First-principles data

r2SCAN+rVV10 run on WSe2 (P-6m2, no. 187), at a temperature of 600 K finished: 3rd-order/2nd-order force ratio in percent for thermal displacements with classical statistics = 18, 100 × τ_4ph⁻¹/τ_total⁻¹ for heat-carrying modes = 5, coherence contribution to lattice thermal conductivity in percent = 0.00
r2SCAN+rVV10 run on BaTe2 (I4/mcm, no. 140), at a temperature of 300 K finished: 3rd-order/2nd-order force ratio in percent for thermal displacements with classical statistics = 23, 100 × τ_4ph⁻¹/τ_total⁻¹ for heat-carrying modes = 10, coherence contribution to lattice thermal conductivity in percent = 6